Simulation summary

## rhombohedral Pd3SbO8 (R-3m)
DFT (r2SCAN) results
absorption cross section per particle volume (C_abs/V) for a small sphere immersed in water, 400 to 700 nm: 6.7 μm²/μm³
absorption cross section per particle volume (C_abs/V) for a small sphere immersed in water, 700 to 1350 nm: 4.1 μm²/μm³

## monoclinic Pt4RhTi (C2/m)
DFT (r2SCAN) results
absorption cross section per particle volume (C_abs/V) for a small sphere immersed in water, 400 to 700 nm: 8.7 μm²/μm³
absorption cross section per particle volume (C_abs/V) for a small sphere immersed in water, 700 to 1350 nm: 3.2 μm²/μm³

## monoclinic Mo3TiAs4 (Pm)
DFT (r2SCAN) results
absorption cross section per particle volume (C_abs/V) for a small sphere immersed in water, 400 to 700 nm: 12 μm²/μm³
absorption cross section per particle volume (C_abs/V) for a small sphere immersed in water, 700 to 1350 nm: 4.5 μm²/μm³

## Mg2PdIn5 (Cmcm)
DFT (r2SCAN) results
absorption cross section per particle volume (C_abs/V) for a small sphere immersed in water, 400 to 700 nm: 6.8 μm²/μm³
absorption cross section per particle volume (C_abs/V) for a small sphere immersed in water, 700 to 1350 nm: 1.6 μm²/μm³

## hexagonal ZnPdLu (P-62m)
DFT (r2SCAN) results
absorption cross section per particle volume (C_abs/V) for a small sphere immersed in water, 400 to 700 nm: 25 μm²/μm³
absorption cross section per particle volume (C_abs/V) for a small sphere immersed in water, 700 to 1350 nm: 4.2 μm²/μm³

## tetragonal SnCuTi2 (P4/mmm)
DFT (r2SCAN) results
absorption cross section per particle volume (C_abs/V) for a small sphere immersed in water, 400 to 700 nm: 16 μm²/μm³
absorption cross section per particle volume (C_abs/V) for a small sphere immersed in water, 700 to 1350 nm: 5.3 μm²/μm³

## cubic MoVTa2 (Fm-3m)
DFT (r2SCAN) results
absorption cross section per particle volume (C_abs/V) for a small sphere immersed in water, 400 to 700 nm: 12 μm²/μm³
absorption cross section per particle volume (C_abs/V) for a small sphere immersed in water, 700 to 1350 nm: 4.6 μm²/μm³

## Ca2ZnGa6 (C2/m)
DFT (r2SCAN) results
absorption cross section per particle volume (C_abs/V) for a small sphere immersed in water, 400 to 700 nm: 11 μm²/μm³
absorption cross section per particle volume (C_abs/V) for a small sphere immersed in water, 700 to 1350 nm: 3.6 μm²/μm³

## YSnGe2 (P4/mmm)
DFT (r2SCAN) results
absorption cross section per particle volume (C_abs/V) for a small sphere immersed in water, 400 to 700 nm: 11 μm²/μm³
absorption cross section per particle volume (C_abs/V) for a small sphere immersed in water, 700 to 1350 nm: 2.4 μm²/μm³

## tetragonal Sn2Ni9V (P4/mmm)
DFT (r2SCAN) results
absorption cross section per particle volume (C_abs/V) for a small sphere immersed in water, 400 to 700 nm: 15 μm²/μm³
absorption cross section per particle volume (C_abs/V) for a small sphere immersed in water, 700 to 1350 nm: 2.7 μm²/μm³

## tetragonal GaIn6Mg (P4/mmm)
DFT (r2SCAN) results
absorption cross section per particle volume (C_abs/V) for a small sphere immersed in water, 400 to 700 nm: 3.3 μm²/μm³
absorption cross section per particle volume (C_abs/V) for a small sphere immersed in water, 700 to 1350 nm: 0.86 μm²/μm³

## hexagonal In3Fe2Hf3 (P-62m)
DFT (r2SCAN) results
absorption cross section per particle volume (C_abs/V) for a small sphere immersed in water, 400 to 700 nm: 13 μm²/μm³
absorption cross section per particle volume (C_abs/V) for a small sphere immersed in water, 700 to 1350 nm: 4.9 μm²/μm³

## tetragonal Pd5SiBi (P4/mmm)
DFT (r2SCAN) results
absorption cross section per particle volume (C_abs/V) for a small sphere immersed in water, 400 to 700 nm: 16 μm²/μm³
absorption cross section per particle volume (C_abs/V) for a small sphere immersed in water, 700 to 1350 nm: 4.5 μm²/μm³

## MgPd9Ga2 (P4/mmm)
DFT (r2SCAN) results
absorption cross section per particle volume (C_abs/V) for a small sphere immersed in water, 400 to 700 nm: 14 μm²/μm³
absorption cross section per particle volume (C_abs/V) for a small sphere immersed in water, 700 to 1350 nm: 5.0 μm²/μm³

## orthorhombic Al5Mg7Ca (Imm2)
DFT (r2SCAN) results
absorption cross section per particle volume (C_abs/V) for a small sphere immersed in water, 400 to 700 nm: 8.2 μm²/μm³
absorption cross section per particle volume (C_abs/V) for a small sphere immersed in water, 700 to 1350 nm: 2.0 μm²/μm³

## tetragonal Al5ZnTi4 (P4/m)
DFT (r2SCAN) results
absorption cross section per particle volume (C_abs/V) for a small sphere immersed in water, 400 to 700 nm: 16 μm²/μm³
absorption cross section per particle volume (C_abs/V) for a small sphere immersed in water, 700 to 1350 nm: 5.1 μm²/μm³